| compound | space group | case | functional | remark | result |
|---|---|---|---|---|---|
| monoclinic C34H28N4 | C2/m | at 1.5 GPa | r2SCAN+D3(BJ) | without LO-TO splitting | highest zone-center phonon frequency 3249 cm⁻¹ |
| D019 GaFe3 | P6_3/mmc | (0001) in-plane biaxial strain of -1% | PBEsol+DMFT | - | largest lasting moment of a d shell in the paramagnet 1.416 μB; largest instantaneous moment of a d shell 2.158 μB; mass enhancement of the quasiparticles 3.601 |
| rhombohedral AlCr2ScO6 | R3 | - | WC | doubtful: it includes the strain energy of another functional's geometry | formation energy -2.83 eV per atom |
| Mg2BeCd3S6 | P3m1 | - | LDA | doubtful: it includes the strain energy of another functional's geometry | formation energy -0.96 eV per atom |
| V2Re2Mo3 | C2/m | - | PET-MAD-S 1.6 (machine-learned potential) | - | bulk modulus 200 GPa |
| HgPbZnCdS4 | Cm | - | PBEsol+D3(BJ) | doubtful: it includes the strain energy of another functional's geometry | formation energy -0.52 eV per atom |
| rhombohedral ordered Hf0.8Ti0.2C | R-3m | - | LDA | doubtful: it includes the strain energy of another functional's geometry | formation energy -1.03 eV per atom |
| MAX-phase GaTa2C | - | (0001) in-plane biaxial strain of -2% | BLYP | - | volume 14.7 Å³ per atom |